We ran r²SCAN on oxygen occupying an arsenic lattice site near the interface of Al<sub>2</sub>O<sub>3</sub> on As-terminated In<sub>0.5</sub>Ga<sub>0.5</sub>As(001) (depth 4.4 Å into In<sub>0.5</sub>Ga<sub>0.5</sub>As from interface 1 (top As-terminated In<sub>0.5</sub>Ga<sub>0.5</sub>As(001)/Al<sub>2</sub>O<sub>3</sub> interface), bonded to 2 Ga and 2 In) (remark: one site in one model; one charge is only metastable; the same calculation in HSE06 missed its lab check) and found that its defect transition level (+1/0) above E<sub>V</sub> of In<sub>0.5</sub>Ga<sub>0.5</sub>As is 0.42 eV.